[BLYP] CuI2O6 (P21), Mn substituting for Cu, 1 in 4 (remark: doubtful: the moment doesn't fit the electron count, so bands are partly filled on this k-mesh): calculated widest gap near the Fermi level = 1.474 eV, calculated gap between filled and empty levels = 0.000 eV
[DFT-HSE06] In5Ba3 (#194), Pb_In defect (3-fold site), substitution level 1/20: substitution energy = -0.3 eV